Computed values

formula & symmetry & case & functional & result \\
\hline
rutile magnesium fluoride & P4$_2$/mnm & (110) face, slab thickness = 9.8 Å & HISS & valence band maximum below the vacuum level 11.32 eV \\
Ta3WMo2 & P4/mmm & (110) surface, 4.5 Å film & EAM (force field) & surface energy σ 2.15 J/m^2 \\